Computed values

anisotropic Eliashberg theory in r2SCAN run on orthorhombic Sr3Cu4Zn4 (space group Immm) finished: superconducting temperature by anisotropic Eliashberg theory in r2SCAN = 0.4 K
anisotropic Eliashberg theory in r2SCAN run on orthorhombic Cu3Zn2Al (space group Cmmm) finished: superconducting temperature by anisotropic Eliashberg theory in r2SCAN = 0.0 K
anisotropic Eliashberg theory in r2SCAN run on hexagonal PrPtAl (space group P-62m) finished: superconducting temperature by anisotropic Eliashberg theory in r2SCAN = 4.9 K
anisotropic Eliashberg theory in r2SCAN run on La2NiSi (space group Amm2) finished: superconducting temperature by anisotropic Eliashberg theory in r2SCAN = 9.1 K
anisotropic Eliashberg theory in r2SCAN run on Sc6GeSe5 (space group C2/m) finished: superconducting temperature by anisotropic Eliashberg theory in r2SCAN = 0.2 K
anisotropic Eliashberg theory in r2SCAN run on full-Heusler MgPd2Sb finished: superconducting temperature by anisotropic Eliashberg theory in r2SCAN = 2.9 K
anisotropic Eliashberg theory in r2SCAN run on HfGe2 (space group Cmcm) finished: superconducting temperature by anisotropic Eliashberg theory in r2SCAN = 0.0 K [experiment: superconducting temperature 2.2 K]
anisotropic Eliashberg theory in r2SCAN run on TiAl3-type NbGa3 finished: superconducting temperature by anisotropic Eliashberg theory in r2SCAN = 0.0 K
anisotropic Eliashberg theory in r2SCAN run on cubic LiPd3In4 (space group Im-3m) finished: superconducting temperature by anisotropic Eliashberg theory in r2SCAN = 0.8 K
anisotropic Eliashberg theory in r2SCAN run on tetragonal Sc5SbTe4 (space group I4/m) finished: superconducting temperature by anisotropic Eliashberg theory in r2SCAN = 1.9 K
anisotropic Eliashberg theory in r2SCAN run on hexagonal Y3Ge5 (space group P-62c) finished: superconducting temperature by anisotropic Eliashberg theory in r2SCAN = 0.0 K
anisotropic Eliashberg theory in r2SCAN run on cubic YMgCu4 (space group F-43m) finished: superconducting temperature by anisotropic Eliashberg theory in r2SCAN = 0.0 K
anisotropic Eliashberg theory in r2SCAN run on La2Pt4Cu3 (space group Cmce) finished: superconducting temperature by anisotropic Eliashberg theory in r2SCAN = 0.0 K
anisotropic Eliashberg theory in r2SCAN run on monoclinic Sc8C2N3 (space group C2/m) finished: superconducting temperature by anisotropic Eliashberg theory in r2SCAN = 0.0 K
anisotropic Eliashberg theory in r2SCAN run on orthorhombic Er3AlC3 (space group Pmma) finished: superconducting temperature by anisotropic Eliashberg theory in r2SCAN = 0.1 K
anisotropic Eliashberg theory in r2SCAN run on monoclinic Ni3PtSi4 (space group P21/m) finished: superconducting temperature by anisotropic Eliashberg theory in r2SCAN = 0.0 K